When Cu4ZnCdGe2S2Se6 (No. 8) (at p = 4.5 GPa) is calculated with DFT-HSE06, the calculated bandgap energy is 1.27 eV.
We ran DFT-HSE06 on V6MnCo (No. 65) and found that its calculated bandgap energy is 0.00 eV.
When Ga4Al3P2As5 (No. 44) is calculated with DFT-r2SCAN, the calculated bandgap energy is 1.67 eV.
We ran PBEsol+DMFT on Mn4GaGe3 (No. 146) ((10-10) in-plane biaxial strain of +3.6%) and found that its calculated bandgap energy is 0.00 eV.
We ran HISS+SOC on Y3RhPd2Ga3 (No. 189) (at the lattice parameters of Sc3RhPd2Ga3) and found that its calculated bandgap energy is 0.00 eV.
We ran DFT-r2SCAN on Ag5Cu3 (P2/m) (+1.6% biaxial strain in the (001) plane) and found that its calculated bandgap energy is 0.00 eV.
When CsPbI3 (Cmcm) (+1.6% biaxial strain in the (001) plane) is calculated with WC, the calculated bandgap energy is 2.20 eV.
We ran DFT-r2SCAN on SrLaGa8 (No. 12) (biaxially strained by +1.5% in the (001) plane, cell otherwise fixed) and found that its calculated bandgap energy is 0.00 eV.